Calculated properties

[ωB97M-V//r2SCAN+rVV10] methylated amorphous SiO2 with 2.8 × 10¹⁴ Si-CH3/cm² and 1.4 × 10¹⁴ OH/cm² (SiOCH model), reaction O-H* + Hf(NO3)4 → O-Hf(NO3)3* + HNO3, cell footprint 1.45 nm² (remark: not checked against measurements; one patch of a glass that a learned potential made; other bonds change too; the product isn't quite the equation's; the slab may have a lower form): overall reaction energy, separated reactants to separated products = -0.17 eV
[optB88-vdW//rev-vdW-DF2] ligand-dissociation step Ir(cyclo[C(CH2)CHCHCHCH])* ⟶ Ir* + cyclo[C(CH2)CHCHCHCH]* at the Ir(211) surface (remark: this method puts whole depositions too far uphill): Δ_rE for separately adsorbed species = 0.39 eV
[rev-vdW-DF2 on r2SCAN+rVV10 geometries] glassy phosphosilicate network of composition Si32P4O74 with 0.125 P atoms per Si, reaction P=O + NH3 → P(NH2)-OH of one molecule with one P=O bond, at a representative 1.46 Å P=O bond, attack at the P of the PO₄ unit with bonds of 1.46, 1.55, 1.57 and 1.58 Å, double-bond O linked to 1 P (remark: the same calculation in r2SCAN+rVV10 missed its lab check on reaction energies; the glass is a bond-switching model): ΔE_rxn (vs. free molecule + empty glass, negative = favourable) = 0.69 eV
[r2SCAN+rVV10//rev-vdW-DF2] elementary step CCHCH2O* + * → CCHCHO* + H* on Co(0001) (remark: not checked against measurements): Δ_rE for separately adsorbed species = 0.03 eV
[RPBE//rev-vdW-DF2] Ta(NH2)Br2_ads → Ta(HBr)(NH)Br_ads on TaN(10-11) (ε phase, N surface termination) (remark: this method puts whole depositions too far uphill): Δ_rE for separately adsorbed species = 1.47 eV
[optB88-vdW//rev-vdW-DF2] surface reaction CpH(ads) → Cp(ads) + H(ads) on NiSi(111) with Ni/Si termination (remark: not checked against measurements): Δ_rE for separately adsorbed species = -0.37 eV
[RPBE//rev-vdW-DF2] the reaction SiO* → O* + Si* on Si-terminated NbSi2(10-12) (remark: not checked against measurements; the surface itself rearranges): Δ_rE for separately adsorbed species = -0.37 eV
[r2SCAN+rVV10//rev-vdW-DF2] Al(CH2CHCH2)I(ads) → Al(CH2CHCH2)(ads) + I(ads) on CoAl(110) with mixed Al/Co termination (remark: this method puts whole depositions too far uphill; the slab's lower magnetic state isn't used): Δ_rE for separately adsorbed species = -0.61 eV
[optB88-vdW//r2SCAN+rVV10] W(110) (clean surface), reaction HfCl4 → HfCl3* + Cl* at a full inhibitor layer of hexanethiol (bound by HexSH → C6H13S* + ½ H2; 6.1 per nm²), cell footprint 1.48 nm² (remark: not checked against measurements; the inhibitors move aside, over an unknown barrier): ΔE_rxn (separated reactants → adsorbed products) = 1.43 eV
[RPBE//rev-vdW-DF2] the reaction Ru(acac)3* → Ru(acac)2* + acac* on Ru/Si-terminated CsCl-type RuSi(110), acac: acetylacetonate (remark: this method puts whole depositions too far uphill): Δ_rE for separately adsorbed species = -1.03 eV
[rev-vdW-DF2//r2SCAN+rVV10] TiN(100) surface without adsorbates, reaction MoF6 → MoF5* + F* (dissociative adsorption), cell cross-section 1.16 nm² parallel to the surface (remark: not checked against measurements; its electronic state is in doubt; the path was followed in a higher electronic state): E(product) − E(separated reactants) = -5.75 eV
[HSE06-D3(BJ)//r2SCAN+rVV10] otherwise H-terminated Si(110), reaction Ge2H6(g) → GeH3* + GeH3* (dissociative adsorption) at two bonded surface atoms (bare Si and bare Si), cell cross-section 1.25 nm² parallel to the surface (remark: not checked against measurements; other bonds change too; the product isn't quite the equation's): E(product) − E(separated reactants) = -1.36 eV
[optB88-vdW//rev-vdW-DF2] bond scission in MoOI3* yielding MoI3* + O* on hexagonal MoSi2(10-11) terminated by Si atoms (remark: this method puts whole depositions too far uphill; the surface itself rearranges): Δ_rE for separately adsorbed species = -0.11 eV
[r2SCAN+rVV10//rev-vdW-DF2] the reaction Ti(C2H5)(CH3)Cl2* + H* → Ti(CH3)Cl2* + C2H6* on Al-terminated γ-TiAl(110) (remark: this method puts whole depositions too far uphill; the energy of spin polarization is rev-vdW-DF2's; the slab's lower magnetic state isn't used): Δ_rE for separately adsorbed species = 0.28 eV
[ωB97M-V//r2SCAN+rVV10] non-crystalline HfO2 with 6.7 surface OH groups per square nanometer, reaction BuCCH → C6H9* + H* (by C-H scission; BuCCH = 1-hexyne), cell footprint 1.19 nm² (remark: not checked against measurements; one patch of a glass that a learned potential made): ΔE_rxn (separated reactants → adsorbed products) = -0.43 eV
[optB88-vdW//rev-vdW-DF2] surface reaction AlH3F(ads) + TiF3(ads) → TiHF3(ads) + AlH2F(ads) on Al-terminated Al3Ti(110) (remark: this method puts whole depositions too far uphill): Δ_rE for separately adsorbed species = -0.64 eV
[r2SCAN+rVV10//rev-vdW-DF2] reaction BC* → B* + C* on Si-terminated PtSi(011) (axes b < a < c) (remark: not checked against measurements; the surface itself rearranges): Δ_rE for separately adsorbed species = 1.23 eV
[rev-vdW-DF2] IrH(PF3)3(ads) → Ir(PF3)3(ads) + H(ads) on IrAl(110) with mixed Al/Ir termination (remark: this method puts whole depositions too far uphill): Δ_rE for separately adsorbed species = -0.15 eV
[RPBE//rev-vdW-DF2] SiICH2CHCH2* ⟶ SiCH2CHCH2* + I* at the Si-terminated (011) facet of RhSi (MnP structure type, lattice constants b < a < c) (remark: not checked against measurements): Δ_rE for separately adsorbed species = -0.12 eV
[r2SCAN+rVV10//rev-vdW-DF2] elementary step CHC* + O* → C2* + OH* on Ru(0001) (remark: not checked against measurements): Δ_rE for separately adsorbed species = 1.23 eV
[RPBE//rev-vdW-DF2] the reaction Si3H8* → SiH3SiH2SiH2* + H* on Co/Si-terminated CoSi(100) (remark: not checked against measurements; an adsorbate has partly split): Δ_rE for separately adsorbed species = -0.24 eV
[RPBE//rev-vdW-DF2] CH2CH* → CH2* + CH* on TiSi(210) (Si-term., b < c < a) (remark: not checked against measurements): Δ_rE for separately adsorbed species = 0.26 eV
[rev-vdW-DF2//r2SCAN+rVV10] bare Cu(110), reaction H2 → H* + H*, 1.08 nm² cell (remark: not checked against measurements): ΔE_rxn (separated reactants → adsorbed products) = -0.31 eV
[optB88-vdW//rev-vdW-DF2] surface reaction AlCl(ads) + H(ads) → Al(ads) + HCl(ads) on Mo(321) (remark: this method puts whole depositions too far uphill): Δ_rE for separately adsorbed species = 2.33 eV